Ca3Ga2As4 [Pnnm], holes
functional: HSE06 + spin-orbit coupling
S at carrier concentration 1e+18 cm⁻³ and T = 900 K: 440 μV K⁻¹
S at carrier concentration 1e+19 cm⁻³ and T = 900 K: 342 μV K⁻¹
S at carrier concentration 1e+20 cm⁻³ and T = 900 K: 179 μV K⁻¹
S at carrier concentration 1e+21 cm⁻³ and T = 900 K: 83 μV K⁻¹

half-Heusler ScPtBi, p-type transport
functional: r2SCAN + spin-orbit coupling
remark: The undoped crystal's own electrons and holes change the coefficient by 10 μV/K or more up to 10¹⁹ per cm³ at 300 K, up to 10²⁰ at 600 K and up to 10²⁰ at 900 K, and the second set's often at heavier doping and lower temperature too. Those values, of which some even have their sign reversed, hang on the gap, and on giving electrons and holes the same relaxation time. HSE06 gives these bands no gap
S at carrier concentration 1e+18 cm⁻³ and T = 900 K: -3 μV K⁻¹
S at carrier concentration 1e+19 cm⁻³ and T = 900 K: 15 μV K⁻¹
S at carrier concentration 1e+20 cm⁻³ and T = 900 K: 119 μV K⁻¹
S at carrier concentration 1e+21 cm⁻³ and T = 900 K: 75 μV K⁻¹

Bi3O3(AsO4) [R3m], holes
functional: HSE06 + spin-orbit coupling
S at carrier concentration 1e+18 cm⁻³ and T = 900 K: 806 μV K⁻¹
S at carrier concentration 1e+19 cm⁻³ and T = 900 K: 607 μV K⁻¹
S at carrier concentration 1e+20 cm⁻³ and T = 900 K: 409 μV K⁻¹
S at carrier concentration 1e+21 cm⁻³ and T = 900 K: 211 μV K⁻¹

orthorhombic BaYAgTeSe₂ [Cmcm], free carriers (electrons)
functional: HSE06 + spin-orbit coupling
S at carrier concentration 1e+18 cm⁻³ and T = 900 K: -608 μV K⁻¹
S at carrier concentration 1e+19 cm⁻³ and T = 900 K: -411 μV K⁻¹
S at carrier concentration 1e+20 cm⁻³ and T = 900 K: -219 μV K⁻¹
S at carrier concentration 1e+21 cm⁻³ and T = 900 K: -74 μV K⁻¹

trigonal ordered Mg₀.₅Cd₀.₅S [P3m1], free carriers (electrons)
functional: HSE06 + spin-orbit coupling
S at carrier concentration 1e+18 cm⁻³ and T = 900 K: -446 μV K⁻¹
S at carrier concentration 1e+19 cm⁻³ and T = 900 K: -253 μV K⁻¹
S at carrier concentration 1e+20 cm⁻³ and T = 900 K: -95 μV K⁻¹

double perovskite Ca₂AlNbO₆, p-type transport
functional: HSE06 + spin-orbit coupling
S at carrier concentration 1e+18 cm⁻³ and T = 900 K: 895 μV K⁻¹
S at carrier concentration 1e+19 cm⁻³ and T = 900 K: 697 μV K⁻¹
S at carrier concentration 1e+20 cm⁻³ and T = 900 K: 498 μV K⁻¹
S at carrier concentration 1e+21 cm⁻³ and T = 900 K: 301 μV K⁻¹

trigonal BaGe₄O₉ (barium tetragermanate) [P321], p-type transport
functional: HSE06 + spin-orbit coupling
S at carrier concentration 1e+18 cm⁻³ and T = 900 K: 827 μV K⁻¹
S at carrier concentration 1e+19 cm⁻³ and T = 900 K: 628 μV K⁻¹
S at carrier concentration 1e+20 cm⁻³ and T = 900 K: 430 μV K⁻¹
S at carrier concentration 1e+21 cm⁻³ and T = 900 K: 230 μV K⁻¹

tetragonal ZrCuSiP [P4/nmm], free carriers (electrons)
functional: HSE06 + spin-orbit coupling
S at carrier concentration 1e+18 cm⁻³ and T = 900 K: -15 μV K⁻¹
S at carrier concentration 1e+19 cm⁻³ and T = 900 K: -15 μV K⁻¹
S at carrier concentration 1e+20 cm⁻³ and T = 900 K: -15 μV K⁻¹
S at carrier concentration 1e+21 cm⁻³ and T = 900 K: -15 μV K⁻¹

Te2O3F2 [P-1], holes
functional: r2SCAN + spin-orbit coupling
S at carrier concentration 1e+18 cm⁻³ and T = 900 K: 789 μV K⁻¹
S at carrier concentration 1e+19 cm⁻³ and T = 900 K: 591 μV K⁻¹
S at carrier concentration 1e+20 cm⁻³ and T = 900 K: 393 μV K⁻¹
S at carrier concentration 1e+21 cm⁻³ and T = 900 K: 193 μV K⁻¹

tetragonal TiSn₂O₄ [P4₂/mbc], free carriers (electrons)
functional: r2SCAN + spin-orbit coupling
remark: The undoped crystal's own electrons and holes change the coefficient by 10 μV/K or more up to 10¹⁸ per cm³ at 900 K, and the second set's often at heavier doping and lower temperature too. Those values hang on the gap, and on giving electrons and holes the same relaxation time. r2SCAN usually makes a gap too narrow
S at carrier concentration 1e+18 cm⁻³ and T = 900 K: -605 μV K⁻¹
S at carrier concentration 1e+19 cm⁻³ and T = 900 K: -561 μV K⁻¹
S at carrier concentration 1e+20 cm⁻³ and T = 900 K: -366 μV K⁻¹
S at carrier concentration 1e+21 cm⁻³ and T = 900 K: -175 μV K⁻¹

monoclinic Sr₂LaTaO₆ [P2₁/c], p-type transport
functional: HSE06 + spin-orbit coupling
remark: The holes are so heavy that they may hop rather than move in bands, which the calculation assumes
S at carrier concentration 1e+18 cm⁻³ and T = 900 K: 853 μV K⁻¹
S at carrier concentration 1e+19 cm⁻³ and T = 900 K: 655 μV K⁻¹
S at carrier concentration 1e+20 cm⁻³ and T = 900 K: 456 μV K⁻¹
S at carrier concentration 1e+21 cm⁻³ and T = 900 K: 257 μV K⁻¹

Ba3Si4 [P42/mnm], electrons
functional: r2SCAN + spin-orbit coupling
remark: The undoped crystal's own electrons and holes change the coefficient by 10 μV/K or more up to 10¹⁹ per cm³ at 300 K, up to 10²⁰ at 600 K and up to 10²⁰ at 900 K, and the second set's often at heavier doping and lower temperature too. Those values hang on the gap, and on giving electrons and holes the same relaxation time. r2SCAN usually makes a gap too narrow. HSE06 gives these bands a gap of 0.33 eV
S at carrier concentration 1e+18 cm⁻³ and T = 900 K: -129 μV K⁻¹
S at carrier concentration 1e+19 cm⁻³ and T = 900 K: -132 μV K⁻¹
S at carrier concentration 1e+20 cm⁻³ and T = 900 K: -155 μV K⁻¹
S at carrier concentration 1e+21 cm⁻³ and T = 900 K: -100 μV K⁻¹

rhombohedral Mg₃TeO₆ (magnesium orthotellurate) [R3̄], free carriers (electrons)
functional: r2SCAN + spin-orbit coupling
S at carrier concentration 1e+18 cm⁻³ and T = 900 K: -535 μV K⁻¹
S at carrier concentration 1e+19 cm⁻³ and T = 900 K: -338 μV K⁻¹
S at carrier concentration 1e+20 cm⁻³ and T = 900 K: -157 μV K⁻¹

hexagonal cesium cadmium bromide, free carriers (electrons)
functional: HSE06 + spin-orbit coupling
S at carrier concentration 1e+18 cm⁻³ and T = 900 K: -502 μV K⁻¹
S at carrier concentration 1e+19 cm⁻³ and T = 900 K: -306 μV K⁻¹
S at carrier concentration 1e+20 cm⁻³ and T = 900 K: -137 μV K⁻¹

orthorhombic La₃TaO₇ [Cmmm], p-type transport
functional: r2SCAN + spin-orbit coupling
S at carrier concentration 1e+18 cm⁻³ and T = 900 K: 837 μV K⁻¹
S at carrier concentration 1e+19 cm⁻³ and T = 900 K: 639 μV K⁻¹
S at carrier concentration 1e+20 cm⁻³ and T = 900 K: 441 μV K⁻¹
S at carrier concentration 1e+21 cm⁻³ and T = 900 K: 245 μV K⁻¹

tetragonal AgIO₄ (silver periodate) [I4₁/a], p-type transport
functional: HSE06 + spin-orbit coupling
S at carrier concentration 1e+18 cm⁻³ and T = 900 K: 829 μV K⁻¹
S at carrier concentration 1e+19 cm⁻³ and T = 900 K: 639 μV K⁻¹
S at carrier concentration 1e+20 cm⁻³ and T = 900 K: 440 μV K⁻¹
S at carrier concentration 1e+21 cm⁻³ and T = 900 K: 242 μV K⁻¹

orthorhombic ErWC₂ [Pnma], free carriers (electrons)
functional: r2SCAN + spin-orbit coupling
remark: The undoped crystal's own electrons and holes change the coefficient by 10 μV/K or more up to 10²¹ per cm³ at 300 K, up to 10²¹ at 600 K and up to 10²¹ at 900 K, and the second set's often at heavier doping and lower temperature too. Those values hang on the overlap, and on giving electrons and holes the same relaxation time. r2SCAN can close a real gap
S at carrier concentration 1e+18 cm⁻³ and T = 900 K: -5 μV K⁻¹
S at carrier concentration 1e+19 cm⁻³ and T = 900 K: -5 μV K⁻¹
S at carrier concentration 1e+20 cm⁻³ and T = 900 K: -5 μV K⁻¹
S at carrier concentration 1e+21 cm⁻³ and T = 900 K: -4 μV K⁻¹

monoclinic BaCl₂·2H₂O [P2₁/c], p-type transport
functional: r2SCAN + spin-orbit coupling
remark: The holes are so heavy that they may hop rather than move in bands, which the calculation assumes
S at carrier concentration 1e+18 cm⁻³ and T = 900 K: 830 μV K⁻¹
S at carrier concentration 1e+19 cm⁻³ and T = 900 K: 632 μV K⁻¹
S at carrier concentration 1e+20 cm⁻³ and T = 900 K: 434 μV K⁻¹
S at carrier concentration 1e+21 cm⁻³ and T = 900 K: 239 μV K⁻¹

orthorhombic NbIrSi [Pnma], free carriers (electrons)
functional: r2SCAN + spin-orbit coupling
remark: The undoped crystal's own electrons and holes change the coefficient by 10 μV/K or more up to 10²¹ per cm³ at 300 K, up to 10²¹ at 600 K and up to 10²¹ at 900 K, and the second set's often at heavier doping and lower temperature too. Those values, of which some even have their sign reversed, hang on the overlap, and on giving electrons and holes the same relaxation time. HSE06 gives these bands no gap
S at carrier concentration 1e+18 cm⁻³ and T = 900 K: -4 μV K⁻¹
S at carrier concentration 1e+19 cm⁻³ and T = 900 K: -4 μV K⁻¹
S at carrier concentration 1e+20 cm⁻³ and T = 900 K: -5 μV K⁻¹
S at carrier concentration 1e+21 cm⁻³ and T = 900 K: -12 μV K⁻¹

tetragonal Ba₃Ti₂O₇ [I4/mmm], p-type transport
functional: r2SCAN + spin-orbit coupling
S at carrier concentration 1e+18 cm⁻³ and T = 900 K: 891 μV K⁻¹
S at carrier concentration 1e+19 cm⁻³ and T = 900 K: 692 μV K⁻¹
S at carrier concentration 1e+20 cm⁻³ and T = 900 K: 494 μV K⁻¹
S at carrier concentration 1e+21 cm⁻³ and T = 900 K: 295 μV K⁻¹

hexagonal LaZnSn [P6₃/mmc], free carriers (electrons)
functional: HSE06 + spin-orbit coupling
S at carrier concentration 1e+18 cm⁻³ and T = 900 K: -37 μV K⁻¹
S at carrier concentration 1e+19 cm⁻³ and T = 900 K: -37 μV K⁻¹
S at carrier concentration 1e+20 cm⁻³ and T = 900 K: -38 μV K⁻¹
S at carrier concentration 1e+21 cm⁻³ and T = 900 K: -35 μV K⁻¹

Tl2PtCl6 [Fm-3m], holes
functional: r2SCAN + spin-orbit coupling
S at carrier concentration 1e+18 cm⁻³ and T = 900 K: 816 μV K⁻¹
S at carrier concentration 1e+19 cm⁻³ and T = 900 K: 620 μV K⁻¹
S at carrier concentration 1e+20 cm⁻³ and T = 900 K: 422 μV K⁻¹
S at carrier concentration 1e+21 cm⁻³ and T = 900 K: 220 μV K⁻¹

trigonal CsAu₃Se₂ [P3̄m1], p-type transport
functional: r2SCAN + spin-orbit coupling
S at carrier concentration 1e+18 cm⁻³ and T = 900 K: 647 μV K⁻¹
S at carrier concentration 1e+19 cm⁻³ and T = 900 K: 449 μV K⁻¹
S at carrier concentration 1e+20 cm⁻³ and T = 900 K: 259 μV K⁻¹
S at carrier concentration 1e+21 cm⁻³ and T = 900 K: 103 μV K⁻¹

tetragonal AgBO₂ (silver metaborate) [I4̄2d], free carriers (electrons)
functional: HSE06 + spin-orbit coupling
S at carrier concentration 1e+18 cm⁻³ and T = 900 K: -544 μV K⁻¹
S at carrier concentration 1e+19 cm⁻³ and T = 900 K: -347 μV K⁻¹
S at carrier concentration 1e+20 cm⁻³ and T = 900 K: -164 μV K⁻¹